bare (100)-oriented germanium surface with asymmetric dimers in a primitive (2×2) pattern, C atom (bonded to H and 2 C, and to Ge of the surface; one of 2 alike) of intact adsorbed Ru(EtCp)2, coverage 0.78 × 10¹⁴ cm⁻² | HSE06 ΔSCF on r2SCAN+rVV10 geometries (remark: its lab check passed, but had no case like this; partly dissociated, with a bond stretched by over 18%) | C 1s core-level binding energy (CLBE, from the surface's pre-adsorption vacuum level, aligned to one measured peak): 289.16 eV
Si(100)-(2×1), with one OH and one H on each dimer, and every OH on the same side of the row, C atom (in C3HCoNO4; bonded to O and Co; one of 3 alike) of reacted Co(CO)3(NO) (turned into C3HCoNO4 (with H from the slab, on Si)), coverage 0.85 per nm² | PBEsol ΔSCF on r2SCAN+rVV10 geometries (remark: its lab check passed, but had no case like this; the surface is metastable, as it has a lower form; other products may be lower; less sure, as electrons probably drifted into a level that the hole pulls down) | C 1s core-level binding energy (CLBE, from the surface's pre-adsorption vacuum level, aligned to one measured peak): 291.32 eV
bare Cu$_2$O (111) substrate, C atom (in CH3AlCl; bonded to 3 H and Al) of reacted AlMe2Cl (split into CH3AlCl (on Cu and O) and CH3O (with O from the slab, with no bond to the surface)), coverage 0.81 × 10¹⁴ cm⁻² | r2SCAN ΔSCF on r2SCAN+rVV10 geometries (remark: its lab check passed, but had no case like this; another termination may be more stable; the surface is metastable, as it has a lower form; other products may be lower) | C 1s core-level binding energy (CLBE, from the surface's pre-adsorption vacuum level, aligned to one measured peak): 289.04 eV
clean (010) face of orthorhombic NiSi (Pnma, shortest axis b), C atom (bonded to 3 H and C; one of 9 alike) of intact adsorbed Ta(NtBu)(NEt2)3, coverage 0.44 × 10¹⁴ cm⁻² | r2SCAN ΔSCF on r2SCAN+rVV10 geometries (remark: its lab check passed, but had no case like this; the thin slab distorts; the surface is metastable, as it has a lower form) | C 1s binding energy (referenced to the Fermi level, calibrated to one measured line): 285.57 eV
am-HfO$_2$ with a surface F concentration of 6.7 at./nm², C atom (bonded to H, O and 2 C) of intact adsorbed iPrOH, coverage 0.84 × 10¹⁴ cm⁻² | r2SCAN ΔSCF on r2SCAN+rVV10 geometries (remark: its lab check passed, but had no case like this; one small patch, and a learned potential made the glass; the surface is metastable, as it has a lower form; a bond of the surface opens) | C 1s core-level binding energy (CLBE, from the surface's pre-adsorption vacuum level, aligned to one measured peak): 292.55 eV
adsorbate-free Ir (111) facet, C atom (in C4H10AlO; bonded to 3 H and C; one of 2 alike) of the adsorbed product of the step AlMe2(OiPr) → AlMe(OiPr)* + Me*, coverage 0.98 × 10¹⁴ cm⁻² | r2SCAN ΔSCF on r2SCAN+rVV10 geometries (remark: its lab check passed, but had no case like this; the product may have lower forms) | C 1s binding energy (referenced to the Fermi level, calibrated to one measured line): 284.16 eV
a-Si$_2$N$_2$O terminated by NH$_2$ (1.7 nm⁻²), OH (3.4 nm⁻²) and NH (3.4 nm⁻²), C atom (bonded to 3 F and C; one of 2 alike) of intact adsorbed hexafluoroacetylacetone (enol), coverage 0.85 × 10¹⁴ cm⁻² | PBEsol ΔSCF on r2SCAN+rVV10 geometries (remark: its lab check passed, but had no case like this; one small patch, and a learned potential made the glass; the surface is metastable, as it has a lower form; at best metastable, as a reacted form is lower) | C 1s core-level binding energy (CLBE, from the surface's pre-adsorption vacuum level, aligned to one measured peak): 297.09 eV
anatase TiO$_2$(001) hydroxylated to 4.7 terminal OH groups/nm², C atom (in C9H24N3Ti; bonded to 2 H, N and C; one of 3 alike) of the adsorbed product of the step O-H* + Ti(NEtMe)4 → O-Ti(NEtMe)3* + HNEtMe, coverage 0.78 × 10¹⁴ cm⁻² | r2SCAN ΔSCF on r2SCAN+rVV10 geometries (remark: its lab check passed, but had no case like this; the real surface's full reconstruction is left out; the product may have lower forms) | C 1s core-level binding energy (CLBE, from the surface's pre-adsorption vacuum level, aligned to one measured peak): 290.63 eV